First-principles data

compound & space group & system & method & number of surviving Mg vacancies & number of surviving O vacancies & number of displaced atoms remaining (interstitial, off-site or antisite) & number of atoms that replaced another atom of the same element & distance between the initial and final positions of the primary knock-on atom (PKA) [angstrom] \\
\hline
MgO & Fm-3m, #225 & recoiling Mg atom, bonded to 6 O, 184-atom cell at 0 K, kicked along [-1 -0.15 0.14], 12° from pointing at a bonded neighbour, on a line that passes 0.4 Å from the O atom 2.0 Å ahead, one trajectory after a recoil of 81 eV & r2SCAN molecular dynamics & 1 & 0.00 & 1 & 1 & 4.4 \\